At the r²SCAN+rVV10 level, polar orthorhombic (Pca21) ZrO2 with Al on 6.25% of the cation sites and compensating vacancies on 1.56% of the O sites (clamped to the polar phase's (001) plane at -3% biaxial strain, in its own lowest orientation, one quasi-random Zr30Al2O63 cell) (remark: not checked against measurements) shows a short lattice constant of the pseudocubic cell of 4.892 Å, an intermediate pseudocubic lattice parameter of 5.099 Å and a largest of the three pseudocubic cell lengths of 5.313 Å. At the r²SCAN+rVV10 level, antipolar o-HfO2 (Pbca) with Ce substituted at 6.25% of the cation sites (in-plane cell vectors of the polar phase's (111) plane scaled by -3% biaxial strain, own orientation of lowest energy, one special quasi-random Hf30Ce2O64 cell) (remark: not checked against measurements) shows a short lattice constant of the pseudocubic cell of 4.976 Å, an intermediate pseudocubic lattice parameter of 5.020 Å and a largest of the three pseudocubic cell lengths of 5.179 Å. According to HSE06, Ca/Nb co-doped tetragonal HfO2 (P42/nmc) with 3.12% Ca and 6.25% Nb on the cation sites (σ = 0, single SQS configuration, Hf29Nb2CaO64) (remark: not checked against measurements; the tetragonal cell is distorted, and is tetragonal only on average) has a short lattice constant of the pseudocubic cell of 5.080 Å, an intermediate pseudocubic lattice parameter of 5.088 Å and a largest of the three pseudocubic cell lengths of 5.160 Å. According to GGA-PBEsol, ZrO2 in the monoclinic P21/c phase with Ge on 12.5% of cation sites, the dopants occupying adjacent cation planes in turn, planes perpendicular to the polar-phase b axis (Zr28Ge4O64 cell at its equilibrium lattice parameters) (remark: not checked against measurements; the monoclinic phase is strongly distorted) has a short lattice constant of the pseudocubic cell of 5.082 Å, an intermediate pseudocubic lattice parameter of 5.123 Å and a largest of the three pseudocubic cell lengths of 5.343 Å. At the r²SCAN+rVV10 level, monoclinic (P21/c) HfO2 with Ca on 3.12% of the cation sites and compensating vacancies on 1.56% of the O sites (stress-free, one quasi-random Hf31CaO63 cell) (remark: not checked against measurements) shows a short lattice constant of the pseudocubic cell of 5.103 Å, an intermediate pseudocubic lattice parameter of 5.186 Å and a largest of the three pseudocubic cell lengths of 5.275 Å. According to r²SCAN+rVV10, barium-doped Hf0.5Zr0.5O2, monoclinic P21/c polymorph, 6.25% cation-site substitution, 3.12% of O sites vacant as compensation (in-plane cell vectors of the polar phase's (111) plane scaled by +2% biaxial strain, own orientation of lowest energy, one special quasi-random Hf15Zr15Ba2O62 cell) (remark: not checked against measurements) has a short lattice constant of the pseudocubic cell of 4.978 Å, an intermediate pseudocubic lattice parameter of 5.170 Å and a largest of the three pseudocubic cell lengths of 5.343 Å. According to r²SCAN+rVV10, tetragonal (P42/nmc) ZrO2 with Yb on 12.5% of the cation sites and compensating vacancies on 3.12% of the O sites (stress-free, one quasi-random Zr28Yb4O62 cell) (remark: not checked against measurements) has a short lattice constant of the pseudocubic cell of 5.109 Å, an intermediate pseudocubic lattice parameter of 5.115 Å and a largest of the three pseudocubic cell lengths of 5.154 Å. According to r²SCAN, polar orthorhombic (Pca21) HfO2 (coherent with the (101) plane of the polar phase at +1% biaxial strain, in its own most stable orientation) (remark: not checked against measurements) has a short lattice constant of the pseudocubic cell of 5.045 Å, an intermediate pseudocubic lattice parameter of 5.080 Å and a largest of the three pseudocubic cell lengths of 5.271 Å. According to r²SCAN+rVV10, non-polar orthorhombic (Pbcn) HfO2 with Nb on 6.25% of the cation sites and N on 3.12% of the anion sites (stress-free, one quasi-random Hf30Nb2O62N2 cell) (remark: not checked against measurements) has a short lattice constant of the pseudocubic cell of 4.895 Å, an intermediate pseudocubic lattice parameter of 5.195 Å and a largest of the three pseudocubic cell lengths of 5.715 Å. At the LDA level, antipolar orthorhombic (Pbca) ZrO2 with Sr on 3.12% of the cation sites and compensating vacancies on 1.56% of the O sites (clamped to the polar phase's (111) plane at 0% biaxial strain, in its own lowest orientation, one quasi-random Zr31SrO63 cell) (remark: not checked against measurements) shows a short lattice constant of the pseudocubic cell of 5.006 Å, an intermediate pseudocubic lattice parameter of 5.058 Å and a largest of the three pseudocubic cell lengths of 5.224 Å. According to r²SCAN+rVV10, charge-compensated Dy-doped tetragonal Hf0.5Zr0.5O2 (P42/nmc) with Dy on 12.5% of cation sites and vacancies on 3.12% of O sites (σ = 0, single SQS configuration, Hf14Zr14Dy4O62) (remark: not checked against measurements; the tetragonal cell is distorted, and is tetragonal only on average; nearer to cubic than to tetragonal) has a short lattice constant of the pseudocubic cell of 5.118 Å, an intermediate pseudocubic lattice parameter of 5.127 Å and a largest of the three pseudocubic cell lengths of 5.132 Å. According to r²SCAN, monoclinic (P21/c) ZrO2 with Sn on 6.25% of the cation sites and uncompensated vacancies on 3.12% of the O sites (stress-free, one quasi-random Zr30Sn2O62 cell) (remark: not checked against measurements) has a short lattice constant of the pseudocubic cell of 5.124 Å, an intermediate pseudocubic lattice parameter of 5.239 Å and a largest of the three pseudocubic cell lengths of 5.326 Å. At the r²SCAN+rVV10 level, monoclinic (P21/c) ZrO2 with Y on 12.5% of the cation sites, Ti on 6.25% of the cation sites and compensating vacancies on 3.12% of the O sites (stress-free, one quasi-random Zr26Y4Ti2O62 cell) (remark: not checked against measurements) shows a short lattice constant of the pseudocubic cell of 5.167 Å, an intermediate pseudocubic lattice parameter of 5.243 Å and a largest of the three pseudocubic cell lengths of 5.282 Å. At the r²SCAN+rVV10 level, Hf0.5Zr0.5O2:Te (12.5 cat%) in the monoclinic P21/c phase (σ = 0, single SQS configuration, Hf14Zr14Te4O64) (remark: not checked against measurements) shows a short lattice constant of the pseudocubic cell of 5.159 Å, an intermediate pseudocubic lattice parameter of 5.201 Å and a largest of the three pseudocubic cell lengths of 5.360 Å. At the r²SCAN+rVV10 level, tetragonal (P42/nmc) HfO2 with Gd on 6.25% of the cation sites and Nb on 6.25% of the cation sites (stress-free, one quasi-random Hf28Gd2Nb2O64 cell) (remark: not checked against measurements; the tetragonal cell is distorted, and is tetragonal only on average) shows a short lattice constant of the pseudocubic cell of 5.073 Å, an intermediate pseudocubic lattice parameter of 5.088 Å and a largest of the three pseudocubic cell lengths of 5.188 Å. According to r²SCAN+rVV10, charge-compensated Co-doped tetragonal ZrO2 (P42/nmc) with Co on 9.38% of cation sites and vacancies on 4.69% of O sites (σ = 0, single SQS configuration, Zr29Co3O61) (remark: not checked against measurements) has a short lattice constant of the pseudocubic cell of 5.073 Å, an intermediate pseudocubic lattice parameter of 5.074 Å and a largest of the three pseudocubic cell lengths of 5.146 Å. According to GGA-PBEsol, antipolar o-Hf0.5Zr0.5O2 (Pbca) with Si substituted at 6.25% of the cation sites (in-plane cell vectors of the polar phase's (111) plane scaled by +1% biaxial strain, own orientation of lowest energy, one special quasi-random Hf15Zr15Si2O64 cell) (remark: not checked against measurements) has a short lattice constant of the pseudocubic cell of 5.034 Å, an intermediate pseudocubic lattice parameter of 5.070 Å and a largest of the three pseudocubic cell lengths of 5.231 Å. According to HSE06, Sc/Nb co-doped tetragonal ZrO2 (P42/nmc) with 6.25% Sc and 6.25% Nb on the cation sites (σ = 0, single SQS configuration, Zr28Sc2Nb2O64) (remark: not checked against measurements) has a short lattice constant of the pseudocubic cell of 5.065 Å, an intermediate pseudocubic lattice parameter of 5.070 Å and a largest of the three pseudocubic cell lengths of 5.205 Å. At the LDA level, charge-compensated Ga-doped tetragonal Hf0.5Zr0.5O2 (P42/nmc) with Ga on 6.25% of cation sites and vacancies on 1.56% of O sites (in-plane cell vectors of the polar phase's (111) plane scaled by -2% biaxial strain, own orientation of lowest energy, one special quasi-random Hf15Zr15Ga2O63 cell) (remark: not checked against measurements; the tetragonal cell is distorted, and is tetragonal only on average) shows a short lattice constant of the pseudocubic cell of 5.017 Å, an intermediate pseudocubic lattice parameter of 5.033 Å and a largest of the three pseudocubic cell lengths of 5.101 Å. At the r²SCAN level, the P42/nmc tetragonal modification of Hf0.5Zr0.5O2 (in-plane cell vectors of the polar phase's (101) plane scaled by +1% biaxial strain, own orientation of lowest energy, one special quasi-random Hf16Zr16O64 cell) (remark: not checked against measurements) shows a short lattice constant of the pseudocubic cell of 5.076 Å, an intermediate pseudocubic lattice parameter of 5.101 Å and a largest of the three pseudocubic cell lengths of 5.225 Å. At the HSE06 level, Hf0.5Zr0.5O2:C (12.5 cat%) in the monoclinic P21/c phase (σ = 0, single SQS configuration, Hf14Zr14C4O64) (remark: not checked against measurements) shows a short lattice constant of the pseudocubic cell of 5.136 Å, an intermediate pseudocubic lattice parameter of 5.209 Å and a largest of the three pseudocubic cell lengths of 5.339 Å. According to r²SCAN+rVV10, Pbcn HfO2 doped with V on 12.5% of cation sites, charge-compensated by vacancies on 3.12% of cation sites (σ = 0, single SQS configuration, Hf27V4O64) (remark: not checked against measurements) has a short lattice constant of the pseudocubic cell of 4.850 Å, an intermediate pseudocubic lattice parameter of 5.156 Å and a largest of the three pseudocubic cell lengths of 5.664 Å. According to LDA, Al-doped antipolar orthorhombic Pbca HfO2 with 6.25% Al on the cation sites and 1.56% charge-compensating O vacancies on the O sites (in-plane cell vectors of the polar phase's (111) plane scaled by 0% biaxial strain, own orientation of lowest energy, one special quasi-random Hf30Al2O63 cell) (remark: not checked against measurements) has a short lattice constant of the pseudocubic cell of 4.942 Å, an intermediate pseudocubic lattice parameter of 4.977 Å and a largest of the three pseudocubic cell lengths of 5.150 Å. According to HSE06, P42/nmc-phase HfO2 with 3.12% La and 3.12% Gd cation substitution, compensated by vacancies on 1.56% of the O sites (σ = 0, single SQS configuration, Hf30LaGdO63) (remark: not checked against measurements; the tetragonal cell is distorted, and is tetragonal only on average) has a short lattice constant of the pseudocubic cell of 5.104 Å, an intermediate pseudocubic lattice parameter of 5.108 Å and a largest of the three pseudocubic cell lengths of 5.192 Å.